Computed values

At the DFT (PBEsol) level, Si$_6$SnC$_2$Ge$_3$ (Fmm2, #42) shows a polycrystalline transverse sound velocity of 3.576 km/s and a θ$_D$ from the mean sound velocity of 448.3 K.

According to Stillinger-Weber (force field), Cd$_2$HgZnS$_3$Se (Pm, #6) has a polycrystalline transverse sound velocity of 2.416 km/s and a θ$_D$ from the mean sound velocity of 276.8 K.

At the DFT (PBEsol) level, KCd$_2$InTeSe$_3$ (Cm, #8) shows a polycrystalline transverse sound velocity of 1.286 km/s and a θ$_D$ from the mean sound velocity of 136.0 K.

At the DFT (PBEsol) level, ZnTlInSnP$_4$ (I-4, #82) shows a polycrystalline transverse sound velocity of 2.520 km/s and a θ$_D$ from the mean sound velocity of 289.1 K.

At the DFT (PBEsol) level, In2SnTeO8 (Cmmm) shows a polycrystalline transverse sound velocity of 3.270 km/s and a θ$_D$ from the mean sound velocity of 469.8 K.

According to DFT (PBEsol), In2Al3P4As (Imm2) has a polycrystalline transverse sound velocity of 3.217 km/s and a θ$_D$ from the mean sound velocity of 377.0 K.

According to DFT (PBEsol), Al$_3$AsSb$_2$ (I-4m2, #119) has a polycrystalline transverse sound velocity of 2.784 km/s and a θ$_D$ from the mean sound velocity of 307.8 K.

At the PET-OMAD-S (machine-learned potential) level, Cu2AlGaTe4 (I-4) shows a polycrystalline transverse sound velocity of 1.966 km/s and a θ$_D$ from the mean sound velocity of 218.7 K.